First-principles data

## clean (110) facet of Mo, bis(cyclopentadienyl)dihydridomolybdenum adsorbed on a full inhibitor layer of acetylacetone (enol) (bound by Hacac → C5H7O2* + ½ H2; 3.3 per nm²), less one molecule per cell,, 1.54 nm² supercell, gas pressure 10 Pa
transition-state theory on optB88-vdW//r2SCAN+rVV10 results
remark: not checked against measurements; with estimated vibrations
log10 of the equilibrium fractional coverage by the intact molecule, ignoring reactions (250 °C): -5.0

## substitutional OH at the S site in a freestanding GaS monolayer
rev-vdW-DF2 results
most stable charge with Fermi level in mid gap: 1 e

## isolated W adatom on one Ag layer pseudomorphic with Ru(0001)
transition-state theory on PBEsol with r2SCAN+rVV10's prefactor results
remark: not checked against measurements; the adatom is metastable, as it's lower once it enters or rearranges the surface; the added element's arrangement is assumed; only a scale, as the barrier is under 3 kT
rate per path of hopping in the easiest direction (25 °C): 3.2e+11 s⁻¹
rate per path of hopping in the easiest direction (100 °C): 4e+11 s⁻¹
rate per path of hopping in the easiest direction (250 °C): 5.3e+11 s⁻¹
rate per path of hopping in the easiest direction (400 °C): 6.1e+11 s⁻¹

## clean Si0.75Ge0.25(001)-2×1, band of the symmetric Si-Cl stretch of Cl bonded to Si (mixed with the Si-Si stretch of SiH bonded to two Cl and Si; one mode per cell) at the reacting site after the step SiH2Cl2(g) → SiHCl2* + H* (at the two atoms of one dimer (bare Si and bare Si)), 2.4 nm² supercell
rev-vdW-DF2 results
remark: the product may have lower forms
harmonic wavenumber: 512 cm-1

## gaseous tBuI, name: tert-butyl iodide
ωB97M-V//ωB97X-D3(BJ) results
vertical ionization energy: 8.94 eV
adiabatic ionization energy: 8.76 eV

## the third transition state in the aqueous cleavage of the Si-O bond of Si(OH)3-OPO(OH)2 (a cluster model of phosphosilicate glass) by HF with H3O⁺, 3 further explicit waters, etchant at 1 mol/L, its parts already together, associative path; at this point: Si-O breaks
ωB97M-V/SMD//B3LYP-D4 results
Si-O Wiberg bond order (bond to the leaving group): 0.20
intrinsic atomic orbital charge on the central Si: 1.97 e
intrinsic atomic orbital charge on the leaving O: -0.99 e

## bare TiN(100) surface, reaction Mo(NtBu)2(NMe2)2 → Mo(NtBu)2(NMe2)* + NMe2* (Mo(NtBu)2(NMe2)2 = bis(tert-butylimido)bis(dimethylamido)molybdenum) at a full inhibitor layer of aniline (bound by aniline → C6H6N* + ½ H2; 4.5 per nm²), 1.78 nm² surface unit cell
rev-vdW-DF2//r2SCAN+rVV10 results
remark: not checked against measurements; from a constrained structure, not a true saddle
transition-state energy (relative to the separated reactants): 5.17 eV
shift of the transition-state energy by the inhibitor (inhibited less uninhibited surface, each at its best site): 7.35 eV

## gas-phase ion-pair formation e⁻ + CH3C≡CH → C2H⁻ + CH3⁺ + e⁻, parent molecule: propyne
r2SCAN-D4//ωB97X-D3(BJ) results
remark: not checked against measurements
thermochemical threshold energy at 0 K: 12.47 eV

## amorphous InGa3Zn2O8 capped with amorphous HfO2, model's 2 O atoms bonded to two Hf, one Ga and one In in the amorphous HfO2 in a stack
PBEsol on HSE06 geometries results
remark: atoms' shifts narrowly missed their lab check; one small model of the interface; includes this model's interface dipole
mean initial-state O 1s binding-energy shift (relative to the mean line inside the amorphous InGa3Zn2O8): -0.57 eV
lowest initial-state O 1s binding-energy shift (relative to the mean line inside the amorphous InGa3Zn2O8): -0.90 eV
highest initial-state O 1s binding-energy shift (relative to the mean line inside the amorphous InGa3Zn2O8): -0.25 eV

## amorphous multicomponent oxide with In, Ga and Zn cations in a mole ratio of 10:1:1, O atom (bonded to 4 In at 2.02 to 2.63 Å), sample 3, generated by quenching, no defect introduced
r2SCAN with semicore states results
remark: such values missed their lab check; a learned potential made the glass
quadrupole coupling C_Q of ¹⁷O: 3.32 MHz

## the reaction TaCl3* → TaCl2* + Cl* on N-terminated ε-TaN(10-11)
RPBE//rev-vdW-DF2 results
remark: may be bound too weakly, as this method favours another spin
activation barrier from the adsorbed reactant: 0.29 eV
energy of the transition state relative to the gas-phase reactant: -3.88 eV

## reaction CO2* → CO* + O* on Al/Ni-terminated NiAl(110) precovered with 4.3 CO per nm², 0.94 nm² surface supercell
r2SCAN+rVV10//rev-vdW-DF2 results
remark: the same calculation in rev-vdW-DF2 missed its lab check on clean surfaces' barriers; the saddle is mainly another motion than the bond's breaking
activation barrier from the adsorbed reactant: 0.52 eV
reverse activation barrier from the separately adsorbed products: 1.54 eV
energy of the transition state less that on the clean surface, both relative to the gas: -0.24 eV

## gas-phase reaction Pt(EtCp)2 → Pt(EtCp) + EtCp
a collision-limit estimate on ωB97M-V//PBE0-D3(BJ) results
remark: not checked against measurements
log10 of an upper bound on the high-pressure rate constant in s⁻¹ (200 °C): -15.3
log10 of an upper bound on the high-pressure rate constant in s⁻¹ (300 °C): -8.8
log10 of an upper bound on the high-pressure rate constant in s⁻¹ (400 °C): -4.3

## bare AlN(10-10) surface, surface Al atom (bonded to 3 N, and to Cl of the adsorbate; level with the adsorbate-free surface's top heavy atom) beside intact adsorbed MoO2Cl2, adsorbate coverage of 1.08 per nm²
HSE06 ΔSCF on r2SCAN+rVV10 geometries results
remark: its lab check passed, but had no case like this; partly dissociated, with a bond stretched by over 18%; at best metastable, as a reacted form is lower
core-level Al 2p3/2 binding-energy shift (relative to the substrate's own line): 1.33 eV

## interstitial H in amorphous Ga-Zn oxide (Ga:Zn = 1:1), 162-atom sample no. 1
HSE06 results
remark: a learned potential made the glass; not checked against measurements; the RPA puts such levels lower in energy
transition level below conduction band (+1/-1, between each charge's most stable site, counting only the hydride at -1): -0.12 eV
transition level below conduction band (+1/-1, between each charge's most stable site): -0.12 eV

## a-SiO2 (4.1 OH/nm²), reaction Ru(PhEt)(Et-chd) → Ru(PhEt)* + Et-chd (with further changes of bonds; Ru(PhEt)(Et-chd) = (1-ethyl-1,4-cyclohexadiene)(ethylbenzene)ruthenium), 1.45 nm² surface unit cell
HSE06-D3(BJ)//r2SCAN+rVV10 results
remark: r2SCAN+rVV10 missed its lab check on barriers; a higher saddle may lie on the way; a lower path may exist; one patch of a glass that a learned potential made; other bonds change too; the products lie above the transition state; the slab has a lower form
transition-state energy (relative to the separated reactants): 0.36 eV

## CF3C(O)2CHC(O)CF2O(a) → CF2C(O)CHC(CF3)(O)O(a) + O(a) on the Cu(111) facet
harmonic transition-state theory on rev-vdW-DF2 results
remark: this method missed its lab check on barriers
log10 of the forward rate constant in s⁻¹ (200 °C): -3.2
log10 of the forward rate constant in s⁻¹ (300 °C): -0.3
log10 of the forward rate constant in s⁻¹ (400 °C): 1.7
log10 of the backward rate constant in s⁻¹ (300 °C, per site at unit coverages): 9.3

## amorphous In-Ga-Zn oxide (In:Ga:Zn = 2:1:1), In atom (bonded to 5 O; 3.88 Å from the defect) at an O vacancy holding two H (charge +2; as one H on metal and a hydroxyl; the missing O was bonded to 1 In, 1 Ga and 2 Zn; nearest metals In at 1.8 Å, Zn at 2.0 Å, Zn at 2.2 Å, Ga at 2.4 Å and Zn at 3.6 Å)
r2SCAN results
remark: not checked against measurements; a learned potential made the glass; without the cell's charged background, about 0.2 eV higher per unit of positive charge; with the core hole its sign may differ
initial-state In 1s binding-energy shift (relative to its element's mean in the defect-free film): 0.57 eV
initial-state In 1s binding-energy shift (relative to the same atom without the defect): 0.34 eV

## a-Al2O3 (7.2 OH/nm²), reaction O-[C3H9Si]* + MoF6 → O-MoF5* + [C3H9Si]F at a full inhibitor layer of (dimethylamino)trimethylsilane (bound by SiMe3(NMe2) + H* → SiC3H9* + C2H7N; 2.7 per nm²), 1.11 nm² surface unit cell
optB88-vdW//r2SCAN+rVV10 results
remark: not checked against measurements; one patch of a glass that a learned potential made; the slab has a lower form
transition-state energy (relative to the separated reactants): 0.49 eV
activation barrier (from the adsorbed state): 1.12 eV
reaction energy (from the separated reactants to the adsorbed products): -1.12 eV
reaction energy (from the separated reactants to the separated products): -1.11 eV

## tetragonal (P42/nmc) HfO2 with Ba on 3.12% of the cation sites and compensating vacancies on 1.56% of the O sites, clamped to the polar phase's (111) plane at -3% biaxial strain, in its own lowest orientation, one quasi-random Hf31BaO63 cell
PBEsol results
remark: the same calculation in r2SCAN+rVV10 missed its lab check; the tetragonal cell is distorted, and is tetragonal only on average
energy relative to the polar Pca21 film: 7.3 meV per formula unit

## reaction Co(EtCp)2* + H* → Co(EtCp)* + EtCpH* on Si-terminated CoSi2(111), EtCpH: 1-ethylcyclopentadiene
optB88-vdW//rev-vdW-DF2 results
remark: the same calculation in rev-vdW-DF2 missed its lab check; the path may rise further; only an estimate, as no saddle converged
activation barrier from the separately adsorbed reactants: 2.19 eV

## bare MgO(100) surface, surface Mg atom (bonded to 5 O, and to F of the adsorbate; 2.2 Å below the adsorbate-free surface's top heavy atom) beside reacted F2 (split into 2 × F (on Mg)), adsorbate coverage of 0.71 per nm²
r2SCAN on r2SCAN+rVV10 geometries results
remark: other products may be lower
Bader charge of Mg (ground state): 1.67 e
Bader charge of Mg (with the core hole, counting its charge): 2.30 e

## (0001)-oriented 4H-SiC with all top-layer Si atoms capped 1:1 by H, O atom (bonded to C and Si of the surface) of adsorbed atomic O, adsorbate coverage of 1.02 per nm²
HSE06 ΔSCF on r2SCAN+rVV10 geometries results
remark: not checked against measurements; at best metastable, as a reacted form is lower; a bond of the surface opens
core-level O 1s binding-energy shift (relative to O bonded to 2 H in gaseous H2O): -3.18 eV

## a-InGaZnO4 (low density, 5.24 g/cc), O atom (neighbours Ga at 1.83 Å (which has 4 O), Zn at 1.91 Å (3 O), In at 2.14 Å (6 O)), sample 3, generated by quenching, no defect introduced
HSE06 ΔSCF on r2SCAN geometries results
remark: not checked against measurements; a learned potential made the glass
core-level O 1s binding-energy shift (relative to its element's mean in the defect-free film): 0.12 eV

## gas-phase conversion of CuCl to Cu(NH2NH) via protonolysis by N2H4 with release of HCl
collision-limit rate theory on PW6B95-D3(BJ)//ωB97X-D3(BJ) results
remark: the same calculation in ωB97M-V missed its lab check on rates; no saddle was found, and the real rate may be far lower; the pair may be trapped as a complex
log10 of an upper bound on the rate constant in cm³ molecule⁻¹ s⁻¹ (100 °C, high-pressure limit): -28.9
log10 of an upper bound on the rate constant in cm³ molecule⁻¹ s⁻¹ (200 °C, high-pressure limit): -24.6
log10 of an upper bound on the rate constant in cm³ molecule⁻¹ s⁻¹ (300 °C, high-pressure limit): -21.8
log10 of an upper bound on the rate constant in cm³ molecule⁻¹ s⁻¹ (400 °C, high-pressure limit): -19.9

## hydroxylated monoclinic HfO2(001), with 7.6 bridging OH per nm², gain peak (mostly the O-H stretch of hydrogen-bonded OH bonded to two Hf; the lower in wavenumber of 2 such) in the infrared difference spectrum (after less before, reacting groups only, field normal to the surface, 20 cm-1 line width) of the step O-H* + SiMe3(NMe2) → O-SiMe3* + HNMe2, 1.1 nm² cell
r2SCAN+rVV10 results
remark: not checked against measurements; the product may have lower forms
infrared intensity gained (per cell, as that of one line of the same height): 5.3 km/mol

## gas-phase dissociative ionization e⁻ + BMe2Et → BMeEt + CH3⁺ + 2 e⁻
r2SCAN-D4//ωB97X-D3(BJ) results
remark: not checked against measurements
thermochemical threshold energy at 0 K: 14.22 eV

## amorphous oxide of In and Zn in the atomic ratio 1:2, Zn atom (neighbours O at 1.98, 1.99, 2.03, 2.07 and 2.20 Å; nearest metal Zn at 2.78 Å; 4.38 Å from the defect) at interstitial H (charge 0; as H on metal; nearest metals Zn at 1.7 Å, Zn at 1.8 Å, Zn at 2.5 Å, Zn at 3.1 Å and In at 3.3 Å)
r2SCAN results
remark: a learned potential made the glass; the structure isn't a minimum in HSE06; the isotropic part lacks core polarization; this form is never the stable one in HSE06
isotropic ⁶⁷Zn hyperfine coupling: -12.6 MHz
principal ⁶⁷Zn hyperfine value (smallest in size): -7.9 MHz
principal ⁶⁷Zn hyperfine value (middle in size): -12.2 MHz
principal ⁶⁷Zn hyperfine value (largest in size): -17.7 MHz

## Ag3Sb in No. 59, r2SCAN-relaxed structure, a < c < b
PBEsol + Boltzmann transport with a constant mean free path results
remark: not checked against measurements
transverse orbital magnetoresistance Δρ/ρ (averaged over three axes, with field times mean free path at 100 T nm): 3.5 %
transverse orbital magnetoresistance Δρ/ρ (averaged over three axes, with field times mean free path at 1000 T nm): 84 %
longitudinal orbital magnetoresistance Δρ/ρ (averaged over three axes, with field times mean free path at 100 T nm): 1.7 %
longitudinal orbital magnetoresistance Δρ/ρ (averaged over three axes, with field times mean free path at 1000 T nm): 33 %

## gas-phase reaction InCl2(NHtBu) → InCl2(NH2) + Me2C=CH2
transition-state theory on ωB97M(2)//PBE0-D3(BJ) results
remark: not checked against measurements
log10 of the high-pressure rate constant in s⁻¹ (200 °C): -18.9
log10 of the high-pressure rate constant in s⁻¹ (300 °C): -13.2
log10 of the high-pressure rate constant in s⁻¹ (400 °C): -9.2

## gas-phase ion-pair formation e⁻ + Hf(MeCp)Me(OMe) → HfMe(OMe)⁺ + MeCp⁻ + e⁻
r2SCAN-D4//ωB97X-D3(BJ) results
remark: not checked against measurements
thermochemical threshold energy at 0 K: 8.90 eV

## [Zn(NH3)(OH)(H2O)4]⁺ dissolved in water, oct., spin mult. 1
ωB97M-V/SMD//B3LYP-D4 with 12 explicit outer waters results
total intrinsic atomic orbital charge on the outer waters: 0.15 e